Calculated properties

LiBS2 (space group R3m, No. 160) by PBE => calculated bandgap energy 1.06 eV
ZnSnSSe (space group P-6m2, No. 187) by rev-vdW-DF2 => calculated bandgap energy 1.29 eV
Ga7InSe8 (space group P3m1, No. 156), under biaxial strain of -4.5% in the (0001) plane by optB88-vdW => calculated bandgap energy 1.14 eV
AlGaInN3 (space group P3m1, No. 156), +3.6% [11-20] uniaxial strain by LDA => calculated bandgap energy 0.71 eV
NbBiPb2O6 (space group Pmm2, No. 25) by HSE06@PBE => calculated bandgap energy 2.30 eV
Al2ScInN4 (space group P2/m), +2.4% uniaxial strain along [001] by SCAN => calculated bandgap energy 2.26 eV
Sn2CO2 (space group I-4m2, No. 119) by GW (G0W0@PBE) => calculated bandgap energy 0.69 eV
HfSiO4 (space group I-4m2, No. 119) by r2SCAN => calculated bandgap energy 4.57 eV; vs measured: HfSiO4 (amorphous): band gap = 6.0 eV
BiNaO2 (space group R-3m, No. 166) by PBE0@PBE => calculated bandgap energy 2.59 eV
cubic TiSrO3 (space group Pm-3m, No. 221) by HSE06 => calculated bandgap energy 3.28 eV; vs measured: band gap = 3.3 eV (cubic perovskite, indirect, approximate)
MoW2N3 (space group Immm, No. 71) by LDA (VWN) => calculated bandgap energy 0.00 eV
Na2SiO3 (space group Cmc2_1, No. 36) by r2SCAN => calculated bandgap energy 4.68 eV
Ga3PAs2 (space group P6_3mc, No. 186), under biaxial strain of +0.8% in the (10-10) plane by HSE06@PBE => calculated bandgap energy 1.48 eV
GeSiC2 (space group P3m1, No. 156), under biaxial strain of +3.6% in the (11-20) plane by GW (G0W0@PBE) => calculated bandgap energy 2.61 eV
TiHfPb2O6 (space group Amm2, No. 38) by HSE06 => calculated bandgap energy 3.84 eV
Pb2AlPd3Br2 (space group Imm2, No. 44), external pressure of 1.5 GPa by rev-vdW-DF2 => calculated bandgap energy 0.00 eV